First-principles data

[transition-state theory on HSE06-D3(BJ)//r2SCAN+rVV10 (no better than guessing on published processes)] bare buckled-dimer Si(100)-p(2×2) vs a-SiO₂ (4.1 OH/nm²), initial uptake of BCl3 with no inhibitor, precursor partial pressure 10 Pa (remark: r2SCAN+rVV10 missed its lab check on sticking probabilities; first steps on ideal surfaces, not a film's selectivity; one patch of a glass that a learned potential made; the limits are for a further step that takes 1 s or no time; the slab has a lower form; this approach missed its lab check on selectivity; uptake on bare Si may be too high): lower bound on log10 of the ratio of the uptake rate on bare Si to that on SiO₂ at 600 °C = -1.1, upper bound on log10 of the ratio of the uptake rate on bare Si to that on SiO₂ at 600 °C = 1.4